formula  space group  system  functional  remark  result
InNiSb  F-43m  -  vdW-DF3-opt2  -  frequency of the lowest Γ-point optical mode (negative values denote imaginary frequencies) 137.1 cm⁻¹
CuAuCa2P2  No. 187  +0.5% biaxial strain in the (10-10) plane  r²SCAN  -  frequency of the lowest Γ-point optical mode (negative values denote imaginary frequencies) 75.22 cm⁻¹
Al2Li2SSe3  No. 5  -  GGA-PBEsol  -  frequency of the lowest Γ-point optical mode (negative values denote imaginary frequencies) 78.58 cm⁻¹; mean electronic dielectric constant ε∞ 4.949; polarization-averaged long-wavelength refractive index 2.225
PdTa  No. 129  -3% biaxial strain in the (001) plane  EAM (force field)  doubtful: it relaxed to a cell whose proportions differ from the given one's by over 8%  frequency of the lowest Γ-point optical mode (negative values denote imaginary frequencies) 112.1 cm⁻¹
MgLi2GeTe4  No. 82  -1% biaxial strain in the (001) plane  GGA-PBEsol  -  frequency of the lowest Γ-point optical mode (negative values denote imaginary frequencies) 34.50 cm⁻¹; mean electronic dielectric constant ε∞ 7.166; polarization-averaged long-wavelength refractive index 2.677
AlRuSc2  No. 123  at 1.5 GPa  AM05  -  frequency of the lowest Γ-point optical mode (negative values denote imaginary frequencies) 164.3 cm⁻¹
SnPdRhHf  No. 216  on the lattice of HfRhNiSn  SevenNet-0 (machine-learned potential)  -  frequency of the lowest Γ-point optical mode (negative values denote imaginary frequencies) 77.81 cm⁻¹
HfCl4 (hafnium tetrachloride)  No. 121  on the lattice of TiCl4  r2SCAN+D3(BJ)  -  frequency of the lowest Γ-point optical mode (negative values denote imaginary frequencies) 76.57 cm⁻¹